Calculated properties

Compound, Space group, Case, Theory, Result, observed
In4NAs3, "Amm2, No. 38", -, HSE06, volume 24.8 Å³/atom, -
CuLu3O6, "P-1, No. 2", -, r2SCAN+rVV10, formation energy -3.12 eV/atom, -
Mg2SrP2, "P-3m1, No. 164", -, MGGAC, computed band gap 2.20 eV, -
Al4AsSb3, "Pmm2, No. 25", -, MACE-MPA-0 (machine-learned potential), formation energy -0.23 eV/atom, -
B1 NaBr, -, -, HSE06, computed band gap 5.42 eV, band gap 7.5 eV (NaCl structure)
HgCd5Se4Te2, "P3m1, No. 156", -, PET-OMat-S (machine-learned potential), shear modulus (Hill average) 14.08 GPa; Young's modulus (Hill average) 37.80 GPa; elastic constant C11 59.66 GPa; elastic constant C12 32.43 GPa; elastic constant C13 26.92 GPa; elastic constant C33 66.84 GPa, -
Ru2CuAl3, P4/mmm, -, PBEsol, lowest optical phonon at the zone centre (negative if imaginary) 118.3 cm⁻¹, -
K4H2ClBr, "P2/m, No. 10", "(001) plane strained biaxially by +3%, remaining dimensions unchanged", PBEsol+D3, "energy relative to the unstrained cell 4.636 meV/atom; mean in-plane stress, positive in tension 0.853 GPa", -